Calculated properties

| Formula | Symmetry | Case | Method | Calculated band gap [eV] |
|---|---|---|---|---|
| MgZnAl4O8 | F-43m | - | DFT-PBEsol | 4.21 |
| O8Si3Ti | Cmmm | - | B3LYP | 3.86 |
| ordered Ga0.5Al0.5As | P3m1 | - | HSE06@PBE | 1.61 |
| ordered GeS0.5Se0.25Te0.25 | Pm | (001) in-plane biaxial strain of +2%, no out-of-plane cell relaxation | HSE06@PBE | 1.25 |